{"compound": "Ca2Mg4Te5S", "space_group": "C2/m", "method": "DFT-r2SCAN", "volume [A^3/atom]": 26.8}
{"compound": "Ca2CN2Cl2", "space_group": "C2/m", "method": "WC", "computed lowest direct bandgap [eV]": 4.668}
{"compound": "Mo2SnN", "space_group": "P63/mmc", "method": "MACE-MPA-0 (machine-learned potential)", "formation energy [eV/atom]": -0.03}
{"compound": "Hf4Si2AsPTe4", "space_group": "I-42m", "method": "rVV10", "volume [A^3/atom]": 23.4}
{"compound": "AgLi2LaP2", "space_group": "P-3m1", "method": "PET-OMat-S+D3(BJ) (machine-learned potential)", "lowest Γ-point phonon frequency excluding acoustic modes (imaginary reported as negative) [cm⁻¹]": 62.15}
{"compound": "CaP2", "space_group": "P21/m", "method": "DFT-PBEsol", "Hill shear modulus [GPa]": 29.00, "polycrystalline Young's modulus (Hill) [GPa]": 74.31, "ν_VRH": 0.281, "polycrystalline longitudinal sound velocity [km s⁻¹]": 5.729, "polycrystalline transverse sound velocity [km s⁻¹]": 3.161, "Debye temperature derived from elastic moduli [K]": 389.9}
{"compound": "Ti2Ru5Ir", "space_group": "Amm2", "method": "HSEsol", "volume [A^3/atom]": 13.6}
{"compound": "BaCaSn2Te4", "space_group": "P2/m", "method": "mBEEF", "electron effective mass m* [m_e]": 0.24}
{"compound": "Tl2NiBr5", "space_group": "I4mm", "method": "DFT (LDA)", "highest spin moment of any atom [μB]": 0.597}
{"compound": "TaWSe3Te", "space_group": "P3m1", "system": "-1.5% biaxial strain in the (0001) plane", "method": "DFT-HSE06", "DOS near E_F (about ±0.2 eV) [states/eV per atom]": 0.435}
{"compound": "Ba2SrW2O9", "space_group": "R-3m", "method": "DFT-r2SCAN", "ε_∞ (isotropic average)": 4.452, "zero-frequency electronic refractive index (directional average)": 2.110, "birefringence (n_e − n_o)": -0.127}
{"compound": "CrAlCl6", "space_group": "R-3", "method": "HSE12s", "K_0 [GPa]": 41}
{"compound": "Pb5C2Ge2Sn", "space_group": "R3m", "method": "DFT-PBEsol", "remark": "without LO-TO splitting", "top zone-centre optical mode [cm⁻¹]": 507}
{"compound": "InGa3P3Sb", "space_group": "P3m1", "system": "pressure: 3 GPa", "method": "DFT-PBEsol", "remark": "without LO-TO splitting", "top zone-centre optical mode [cm⁻¹]": 379}
{"compound": "beta-BaHfP2O8", "method": "DFT-PBEsol", "remark": "without LO-TO splitting", "top zone-centre optical mode [cm⁻¹]": 1177}
{"compound": "Hf5CN4", "space_group": "I4/m", "system": "pressure: 6 GPa", "method": "DFT-HSE06", "DOS near E_F (about ±0.2 eV) [states/eV per atom]": 0.223}